Computed values

According to r2SCAN, Ag5Au4Zn4 (I4/m) has a product of resistivity and electron mean free path along the least favourable axis of 11.7 ×10⁻¹⁶ Ω m².

At the r2SCAN level, La2Ni3Ga2 (Cmcm) shows a number of electrons in occupied 4s states per Ga atom of 1.1, an occupied Ga 4s band center relative to the Fermi level of -6.56 eV, a number of electrons in occupied 4p states per Ga atom of 2.2 and an occupied Ga 4p band center relative to the Fermi level of -2.92 eV.

At the r2SCAN+rVV10 level, Mn3CrSe8 (R-3m) shows a V_zz(Mn) of 0.39 ×10²¹ V/m², a quadrupole asymmetry parameter for manganese of 0.19, a size of the Mn NMR quadrupolar coupling C_Q of 3.14 MHz and a highest ν_NQR(Mn) of 0.937 MHz.

At the r2SCAN level, Ti5Fe6Al (Immm) shows an average QTAIM atomic volume of Ti of 9.2 Å^3, an average QTAIM atomic volume of Fe of 16.1 Å^3 and an average QTAIM atomic volume of Al of 6.5 Å^3.